First-principles data

Crystal; Symmetry; Case; Method; Result
AlGeNi2Si2; P21, no. 4; -; DFT (LDA); density of states within about 0.4 eV of the Fermi level 0.227 states/eV per atom
LaCo3CuC (lanthanum cobalt copper carbide); P6/mmm, no. 191; -; optB88-vdW; density of states within about 0.4 eV of the Fermi level 0.847 states/eV per atom
Ti2Zr2MoC5; R3m; neutral Zr-on-Mo antisite, 40-atom cell; DFT-PBEsol; density of states within about 0.4 eV of the Fermi level 0.247 states/eV per atom
Ta7Mo; P2/m; neutral Mo-on-Ta antisite (site 2 of 4), 32-atom cell; r²SCAN+SOC; density of states within about 0.4 eV of the Fermi level 1.139 states/eV per atom
V3Pd5 intermetallic; Cmmm, no. 65; substitutional titanium impurity at the vanadium site (next to 8 Pd and 4 V), sublattice concentration 1/12; DFT-HSE06; density of states within about 0.4 eV of the Fermi level 0.731 states/eV per atom
Ca3PSb2; P63, no. 173; -; r²SCAN+D4; "density of states within about 0.4 eV of the Fermi level 0.097 states/eV per atom; energy of mixing from CaP and CaSb in the P-62m structure 49.73 meV/atom"
CoNi4Cu3 intermetallic; P3m1, no. 156; -; TASK; "density of states within about 0.4 eV of the Fermi level 0.935 states/eV per atom; spin polarisation near the Fermi level -71.27 %; largest spin moment on one atom 1.925 μB"
CaCu2Zn9 intermetallic; P6/mmm, no. 191; substitutional aluminum impurity at the zinc site (8-fold site), sublattice concentration 1/27; DFT-PBEsol; density of states within about 0.4 eV of the Fermi level 0.247 states/eV per atom
V2CoGa intermetallic; P4/mmm, no. 123; neutral antisite cobalt on the gallium sublattice, simulation box of 32 atoms; DFT-HSE06; density of states within about 0.4 eV of the Fermi level 0.626 states/eV per atom
Ba2PdAu3Zn4; P-4m2; -; r²SCAN+SOC; density of states within about 0.4 eV of the Fermi level 0.434 states/eV per atom
ordered Si0.5Ge0.125Sn0.375; Pmm2, no. 25; -; DFT-HSE06; density of states within about 0.4 eV of the Fermi level 0.020 states/eV per atom
Ti2NbCo2Al3 intermetallic; Pmm2, no. 25; neutral antisite niobium on the aluminum sublattice (next to 4 Al, 2 Nb and 6 Ti), simulation box of 32 atoms; DFT-PBEsol; "density of states within about 0.4 eV of the Fermi level 0.935 states/eV per atom; spin polarisation near the Fermi level 3.64 %; net spin moment of the cell 3 μB; largest spin moment on one atom 0.436 μB"
Sr2NiRu3Ge4 (strontium nickel ruthenium germanide); C222, no. 21; -; DFT-HSE06; density of states within about 0.4 eV of the Fermi level 0.362 states/eV per atom
ZrTi2Fe3 intermetallic; P4/mmm, no. 123; substitutional cobalt impurity at the iron site (next to 6 Fe, 4 Ti and 4 Zr), sublattice concentration 1/12; DFT-r2SCAN; "density of states within about 0.4 eV of the Fermi level 0.730 states/eV per atom; spin polarisation near the Fermi level -14.40 %; largest spin moment on one atom 1.684 μB"
MnGa2; P4/mmm; -; AM05; "density of states within about 0.4 eV of the Fermi level 0.560 states/eV per atom; spin polarisation near the Fermi level -0.90 %; largest spin moment on one atom 1.630 μB"
NiAg8In5; Pm; neutral Ni-on-Ag antisite (site 7 of 8), 28-atom cell; r²SCAN+rVV10; density of states within about 0.4 eV of the Fermi level 0.365 states/eV per atom
PtSbTe; P213, no. 198; substitutional bismuth impurity at the platinum site, sublattice concentration 1/8; MS-PBEl; density of states within about 0.4 eV of the Fermi level 0.444 states/eV per atom
Co2Pt3NiAu2 intermetallic; P-1, no. 2; -; DFT-r2SCAN; "density of states within about 0.4 eV of the Fermi level 0.686 states/eV per atom; spin polarisation near the Fermi level -52.02 %; largest spin moment on one atom 2.150 μB"
HfPtCuIn intermetallic; F-43m, no. 216; -; DFT (LDA); density of states within about 0.4 eV of the Fermi level 0.365 states/eV per atom
T′-La4Ni3O8; -; substitutional chlorine impurity at the nickel site (site 2 of 2), sublattice concentration 1/6; DFT-PBEsol; "density of states within about 0.4 eV of the Fermi level 0.522 states/eV per atom; spin polarisation near the Fermi level -34.58 %; net spin moment of the cell 2.939 μB; largest spin moment on one atom 1.119 μB"
TaTi5O12 (tantalum titanium oxide); C2/m, no. 12; -; DFT-PBEsol; density of states within about 0.4 eV of the Fermi level 0.454 states/eV per atom
Zr8Cu2FeNi intermetallic; P422, no. 89; -; DFT-r2SCAN; "density of states within about 0.4 eV of the Fermi level 1.168 states/eV per atom; energy of mixing from Zr4CuNi and Zr4CuFe in the I422 structure -0.057 meV/atom"
Pd6STe5; R32, no. 155; -; MS-PBEl; density of states within about 0.4 eV of the Fermi level 0.519 states/eV per atom
WMo8Pt3 intermetallic; P2/m, no. 10; -; DFT-PBEsol; density of states within about 0.4 eV of the Fermi level 0.834 states/eV per atom
Ni2AgAl3; P4/mmm; -; DFT-PBEsol; density of states within about 0.4 eV of the Fermi level 0.330 states/eV per atom
La2Pt3GaSi4 (lanthanum platinum gallium silicide); P-4m2, no. 115; -; BEEF-vdW; density of states within about 0.4 eV of the Fermi level 0.343 states/eV per atom
Hf3Ta2NbC6 (hafnium tantalum niobium carbide); P-1, no. 2; -; DFT-PBEsol; density of states within about 0.4 eV of the Fermi level 0.275 states/eV per atom
TaNi4Cu; F-43m; neutral Cu vacancy, 24-atom cell; rev-vdW-DF2; density of states within about 0.4 eV of the Fermi level 0.719 states/eV per atom
Ta3W5; Im-3m; Zr substituting for Ta, 1 in 12; DFT-HSE06; density of states within about 0.4 eV of the Fermi level 0.539 states/eV per atom
A15 Nb3Ge; Pm-3n; Rh substituting for Ge, 25% Rh; vdW-DF2; density of states within about 0.4 eV of the Fermi level 1.052 states/eV per atom
rock-salt SSc; Fm-3m, no. 225; substitutional copper impurity at the scandium site, sublattice concentration 1/16; AM05; density of states within about 0.4 eV of the Fermi level 0.509 states/eV per atom
ordered Zr0.5Ti0.5Ge2; F222, no. 22; -; vdW-DF3-opt1; density of states within about 0.4 eV of the Fermi level 0.377 states/eV per atom